Calculated properties

At the r2SCAN+rVV10 level, the (10$\bar{1}$) facet of Ca$_6$Te$_5$Se (space group C2/m) (terminated by Ca over Ca$_4$Te$_5$Se) shows a Δz of surface Ca (positive away from the slab center) of -0.16 Å. At the r2SCAN level, the (110) surface of In2Si2O7 (space group Fd-3m) (ending in half a plane of InSi over 2 O) shows a surface energy per unit area of 1.89 J m⁻². At the r2SCAN+rVV10 level, the (010) facet of Ba$_5$P$_9$ (space group Fdd2) (terminated by Ba over 2 P) shows a Δz of surface Ba (positive away from the slab center) of -0.31 Å. According to r2SCAN+rVV10 with HSE06 band edges, arsenic on the aluminum site (AsAl) in ordered In$_{0.5}$Al$_{0.5}$As (space group R3m) (at the defect's most favorable μ limit) has a formation energy (E$_F$ = E$_g$/2) of 1.40 eV. At the HSE06 level, a random substitutional alloy of CaGa$_{1.5}$Al$_{2.5}$O$_7$ (space group C2/c) shows a calculated band gap of 5.21 eV. At the r2SCAN with HSE06 band edges level, a gallium-site vacancy (VGa) in Ag$_2$Ga$_2$Se$_3$S (space group C2) shows a trap level E$_t$ − E$_v$ (+2/+1) of 0.03 eV, a trap depth E$_c$ − E$_t$ (+2/+1) of 1.62 eV, a trap level E$_t$ − E$_v$ (+1/0) of 0.13 eV, a donor ionization energy (+1/0) of 1.51 eV, an acceptor ionization energy (0/-1) of 0.74 eV and a trap depth E$_c$ − E$_t$ (0/-1) of 0.91 eV. At the r2SCAN level, the (02$\bar{2}$1) facet of Ba$_4$RhO$_6$ (space group R$\bar{3}$c) (terminated by a half layer of Ba$_2$Rh over O) shows a tensile surface stress τ averaged over in-plane directions of 0.8 N/m. According to r2SCAN, the (111) facet of δ-NiIn (terminated by a half layer of Ni over In) has a work function φ of 4.46 eV. According to HSE06, the (10-1) surface of K4Na2Si6O15 (space group C2/c) (ending in Na over O, from the bulk band edges) has an electron affinity χ of -0.89 eV. According to HSE06, the (110) facet of clinopyroxene CaZnGe$_2$O$_6$ (terminated by O over ZnO, from the bulk band edges) has an electron affinity χ of 3.97 eV. At the r2SCAN+rVV10 with HSE06 band edges level, arsenic on the gallium site (AsGa) in ordered GaSb$_{0.75}$As$_{0.25}$ (space group I$\bar{4}$2m) (remark: further charges may be stable) shows a trap level E$_t$ − E$_v$ (+2/+1) of 0.04 eV, a trap depth E$_c$ − E$_t$ (+2/+1) of 0.83 eV, a trap level E$_t$ − E$_v$ (+1/0) of 0.41 eV and a donor ionization energy (+1/0) of 0.47 eV. According to r2SCAN+rVV10, the (011) facet of AsTeS$_3$ (space group P2$_1$/c) (terminated by S over Te) has a tensile surface stress τ averaged over in-plane directions of 0.8 N/m. At the r2SCAN+rVV10 level, LaSbS$_3$ (space group P2$_1$/c) shows an energy cost of exfoliation per unit area (ΔE$_{exf}$) of 22.4 meV/Å^2, an exfoliation energy E$_{exf}$ of 85 meV per atom, an ionization potential (IP) of the isolated layer of 5.41 eV and a single-layer electron affinity of 2.80 eV. At the r2SCAN+rVV10 level, a self-localized electron in Ca$_4$As$_3$ (space group Pbam) shows an energy gain upon self-trapping of 0.11 eV, an energy level below the conduction band minimum of 0.65 eV and a lattice distortion energy of 0.54 eV. According to r2SCAN+rVV10 with HSE06 band edges, Cl on O's site in C6H4N4O3Zn (space group P21/c) (site 4e at 0.29 0.55 0.7) has a number of unpaired spins in charge state +1 of 0.00, a number of unpaired spins in charge state 0 of 1 and a number of unpaired spins in charge state -1 of 0.00. According to HSE06, Y on Zr's site next to a vacancy of O in HfZrO4 (space group Pc) (an ordered alloy) has a binding energy for E$_F$ at midgap (> 0 is attractive) of 0.64 eV, a binding energy for E$_F$ at the CBM (> 0 is attractive) of -0.23 eV and a binding energy for neutral pair from neutral constituents (> 0 is attractive) of 3.77 eV. At the HSE06 level, Mg on Sc's site next to N on O's site in cubic Sc2O3 (space group Ia-3) shows a binding energy for $\mathrm{Mg_{Sc}}^{-1}$ + $\mathrm{N_{O}}^{+4}$ ⇌ ($\mathrm{Mg_{Sc}}$–$\mathrm{N_{O}}$)$^{+3}$ (> 0 is attractive) of 1.62 eV, a binding energy for $\mathrm{Mg_{Sc}}^{-1}$ + $\mathrm{N_{O}}^{+3}$ ⇌ ($\mathrm{Mg_{Sc}}$–$\mathrm{N_{O}}$)$^{+2}$ (> 0 is attractive) of 1.84 eV, a binding energy for $\mathrm{Mg_{Sc}}^{-1}$ + $\mathrm{N_{O}}^{+2}$ ⇌ ($\mathrm{Mg_{Sc}}$–$\mathrm{N_{O}}$)$^{+1}$ (> 0 is attractive) of 0.82 eV, a binding energy for $\mathrm{Mg_{Sc}}^{-1}$ + $\mathrm{N_{O}}^{+1}$ ⇌ ($\mathrm{Mg_{Sc}}$–$\mathrm{N_{O}}$)$^{0}$ (> 0 is attractive) of 0.48 eV, a binding energy for $\mathrm{Mg_{Sc}}^{-1}$ + $\mathrm{N_{O}}^{0}$ ⇌ ($\mathrm{Mg_{Sc}}$–$\mathrm{N_{O}}$)$^{-1}$ (> 0 is attractive) of 0.08 eV and a binding energy for $\mathrm{Mg_{Sc}}^{-1}$ + $\mathrm{N_{O}}^{-1}$ ⇌ ($\mathrm{Mg_{Sc}}$–$\mathrm{N_{O}}$)$^{-2}$ (> 0 is attractive) of -0.57 eV. According to HSE06, the (110) facet of Cu$_2$In$_2$Te$_3$S (space group C2) (terminated by Cu over Te, from the bulk band edges) has an electron affinity χ of 4.38 eV. According to r2SCAN, a dilute B solute on Si's site in Nb3Si2 (space group P4/mbm) (remark: with a chemical potential of -0.3 eV for the replaced atom) has a dissolution energy from the elemental solute of 0.13 eV. According to r2SCAN, the (012) facet of 4M-YSeF (terminated by F over Se, from the bulk band edges) has an electron affinity χ of 3.39 eV. According to r2SCAN, the (111) facet of La$_3$Si$_6$N$_{11}$ (space group P4bm) (terminated by La over 2 N, from the bulk band edges) has an electron affinity χ of 0.29 eV. According to r2SCAN, the (001) facet of Sr$_2$Pd (space group Pnma) (terminated by Sr over Pd, Sr and Sr) has a work function φ of 2.48 eV. At the r2SCAN with HSE06 band edges level, magnesium on the zinc site (MgZn) in ordered Mg$_{0.25}$Zn$_{0.75}$O (space group Cm) (Wyckoff site 2a, (x, y, z) = (0.25, 0, 0.91), atomic chemical potentials minimizing the defect formation energy) shows a formation energy (E$_F$ = E$_g$/2) of 0.11 eV. At the r2SCAN+rVV10 level, BaGa$_2$Br$_6$ (space group R3) shows an energy cost of exfoliation per unit area (ΔE$_{exf}$) of 9.8 meV/Å^2, an exfoliation energy E$_{exf}$ of 47 meV per atom, an ionization potential (IP) of the isolated layer of 7.03 eV and a single-layer electron affinity of 3.15 eV. At the HSE06 level, chromium substituting for niobium (CrNb) in Ba$_2$LaNbO$_6$ (space group C2/m) (remark: further charges may be stable) shows a trap level E$_t$ − E$_v$ (+1/0) of 0.81 eV, a donor ionization energy (+1/0) of 3.77 eV, an acceptor ionization energy (0/-1) of 1.47 eV, a trap depth E$_c$ − E$_t$ (0/-1) of 3.11 eV, a trap level E$_t$ − E$_v$ (-1/-2) of 2.28 eV and a trap depth E$_c$ − E$_t$ (-1/-2) of 2.30 eV. According to r2SCAN+rVV10, a random substitutional alloy of Ru$_{0.367}$Pb$_{0.633}$Te (space group Fm$\bar{3}$m) (remark: The cell didn't keep the structure that is given, since its atoms moved up to 1.8 Å from their sites, so its values are those of a distorted form) has a volume of 28.4 A^3/atom. According to PBE0, the carbon–aluminum complex (CO–AlIn) in bixbyite In$_2$O$_3$ (space group Ia$\bar{3}$) (remark: the host may rearrange around C_O(+4)) has a binding energy for $\mathrm{Al_{In}}^{0}$ + $\mathrm{C_{O}}^{+4}$ ⇌ ($\mathrm{Al_{In}}$–$\mathrm{C_{O}}$)$^{+4}$ (> 0 is attractive) of 0.90 eV. At the r2SCAN with HSE06 band edges level, a platinum-site vacancy (VPt) in β-PtO$_2$ (remark: further charges may be stable) shows a number of unpaired spins in charge state 0 of 4, a number of unpaired spins in charge state -1 of 3, a number of unpaired spins in charge state -2 of 2 and a number of unpaired spins in charge state -3 of 1. At the r2SCAN level, a random substitutional alloy of Cu$_{1.875}$Ag$_{1.125}$PS$_4$ (space group Pmn2$_1$) shows an alloy formation energy relative to the end members of 20.2 meV per atom, an alloy interaction parameter of 0.230 eV per shared site, a calculated density of 4.45 g/cm3 and a volume in excess of the Vegard's law prediction of -0.2 %. At the HSE06 level, the (100) surface of Sr2AgIrO6 (space group P-1) (ending in O over O and O, from the bulk band edges) shows an ionisation energy of 6.14 eV. According to DD-RSH-CAM, Te vacancy in SrTe3O8 (space group P42/m) has a trap level E$_t$ − E$_v$ (-1/-4) of 2.08 eV and a trap depth E$_c$ − E$_t$ (-1/-4) of 2.46 eV. According to r2SCAN+U, the (110) facet of fergusonite CeNbO$_4$ (terminated by CeO over O) has a Δz of surface O (positive away from the slab center) of 0.17 Å and a Δz of surface Ce (positive away from the slab center) of -0.28 Å.